MACE-MPA-0 (machine-learned potential) predicts that monoclinic Al2 Ba1 Hf1 O6 in P2_1/m, No. 11 has a lowest optical phonon at the zone centre (negative if imaginary) of -176.0 cm⁻¹. MACE-MPA-0 (machine-learned potential) predicts that monoclinic Ag2 Cu3 Ni1 Sn2 in Pm, No. 6 has a lowest optical phonon at the zone centre (negative if imaginary) of 51.86 cm⁻¹. SevenNet-l3i5 (machine-learned potential) predicts that orthorhombic FeSe2 (under biaxial strain of +2% in the (010) plane, other dimensions fixed) has a lowest optical phonon at the zone centre (negative if imaginary) of 120.7 cm⁻¹. GFN1-xTB (tight binding) gives hexagonal Al1 B5 N3 P3 in P-6m2, No. 187 (remark: doubtful: it relaxed to a cell whose proportions differ from the given one's by over 8%) a lowest optical phonon at the zone centre (negative if imaginary) of -360.8 cm⁻¹.